{"formula": "F-terminated m-HfO₂(-111) (18.3 F nm⁻²)", "case": "surface Hf atom (bonded to 4 F and 4 O; 2.2 Å below the adsorbate-free surface's top heavy atom) beside intact adsorbed SiH2(NHtBu)2, θ = 0.76 nm⁻²", "xc": "PBEsol ΔSCF on r2SCAN+rVV10 geometries", "remark": "its lab check passed, but had no case like this; the surface is metastable, as it has a lower form; its calibration, in a metal, may not carry over; a bond of the surface opens; less sure, as electrons probably drifted into a level that the hole pulls down; less sure for a transition metal in a compound", "Hf 4f7/2 core ionization energy (relative to the vacuum level of the surface with no adsorbate, calibrated using one experimental peak) [eV]": 24.28}